First-principles data

HSE06 hybrid DFT gives tetragonal CdMgS2 (I4_1/amd) a theoretical Eg^dir of 2.538 eV.

HSE06 hybrid DFT predicts that hexagonal AlRbSi (P-6m2) has a theoretical Eg^dir of 1.153 eV.

HSE06 hybrid DFT gives rhombohedral MgGeSe2 (R-3m) a theoretical Eg^dir of 1.542 eV.

DD-r²SCANH predicts that trigonal Ge4Sn2SeTe5 (P3m1) has a theoretical Eg^dir of 0.853 eV.

DD-r²SCANH predicts that Li3N (Pm-3m) (+2% uniaxial strain along [001], other dimensions held) has a theoretical Eg^dir of 3.075 eV.

RS-DDH predicts that trigonal Al3PAs2 (P3m1) (under 6 GPa pressure) has a theoretical Eg^dir of 3.214 eV.

HSE06 hybrid DFT predicts that monoclinic BiYNa2O4 (P2/m) (under 5 GPa pressure) has a theoretical Eg^dir of 3.486 eV.

DD-RSH-CAM predicts that orthorhombic AlIn2ScN4 (Cmmm) has a theoretical Eg^dir of 2.086 eV.

TPSSh gives ZrRhP (F-43m) a theoretical Eg^dir of 2.207 eV.

DD-RSH-CAM predicts that cubic TaTl3Te4 (I-43m) has a theoretical Eg^dir of 1.819 eV.

HISS+SOC gives rhombohedral ZnCd4S4Se (R3m) (+3.6% (0001) biaxial strain, out-of-plane dimension fixed) a theoretical Eg^dir of 2.232 eV.

HSE06 hybrid DFT gives monoclinic Cd2Ge2AsP3 (C2) a theoretical Eg^dir of 1.344 eV.

HSE06 hybrid DFT gives tetragonal BeMgGe2P4 (I-4) (-3.6% (001) biaxial strain, out-of-plane dimension fixed) a theoretical Eg^dir of 1.916 eV, an E(ε) − E(0) of 31.33 meV atom⁻¹ and a mean in-plane stress σ∥ (positive = tensile) of -7.666 GPa.

HSE06 hybrid DFT predicts that tetragonal Ga3In2As4Sb (I-4m2) has a theoretical Eg^dir of 0.413 eV and a hole effective mass (harmonic mean over directions) of 0.078 m_0.

HSE06 hybrid DFT gives monoclinic CaSrBa2S4 (P2/m) (+2.25% strain along [100], no Poisson relaxation) a theoretical Eg^dir of 3.169 eV, an E(ε) − E(0) of 3.741 meV atom⁻¹ and a σ_uniaxial (tensile > 0) of 1.802 GPa.

HSE06 hybrid DFT predicts that Mg3ZnO4 (P-43m) has a theoretical Eg^dir of 4.457 eV.

r²SCAN+rVV10 gives rhombohedral PtSnHfSe6 (R3) a theoretical Eg^dir of 1.382 eV.

DFT (PBEsol) predicts that orthorhombic InYO3 (Pnma) (+1.6% (010) biaxial strain, out-of-plane dimension fixed) has a theoretical Eg^dir of 2.569 eV.

r²SCANh gives GeSi2 (P-3m1) a theoretical Eg^dir of 2.001 eV.

HSE06 hybrid DFT gives monoclinic PdCaO3 (C2/m) a theoretical Eg^dir of 3.323 eV.

r²SCAN0 predicts that rhombohedral ZnSnSe2 (R3m) (under 1 GPa pressure) has a theoretical Eg^dir of 1.765 eV.

HSE06 hybrid DFT gives rhombohedral NbKO3 (R3m) a theoretical Eg^dir of 4.865 eV.

DD-r²SCANH predicts that orthorhombic Be4TeSe3 (Amm2) has a theoretical Eg^dir of 4.033 eV.

DD-r²SCANH gives trigonal Zn4Hg2S3Se3 (P3m1) (uniaxially strained by +2% along [0001]) a theoretical Eg^dir of 1.653 eV.